DFT results

Compound, Symmetry, Case, Theory, Variation of the optical absorption onset with polarisation [eV], α(1550 nm) [per μm], Maximum theoretical power conversion efficiency (PCE) of a solar absorber layer 500 nm thick [%], High-frequency dielectric constant ε_∞ in the independent-particle approximation
ThMo6Se8, No. 148, "gap: HSE06, wavelength: 1550, thickness: 500", r2SCAN+rVV10 with independent particles and HSE06's gap, 0.10, 0.00, 27.1, 15.66